Calculated properties

| formula | space group | system | theory | remark | γ_surf [J m⁻²] |
|---|---|---|---|---|---|
| AuCu3-type ScIn3 | - | (111) slab, 10.3-Å-thick slab | DFT-PBE | doubtful: it includes the strain energy of another functional's geometry | 0.50 |
| A-type Lu2O3 | P-3m1 | (0001) surface, 11.4 Å film | DFT (LDA) | doubtful: it includes the strain energy of another functional's geometry | 1.13 |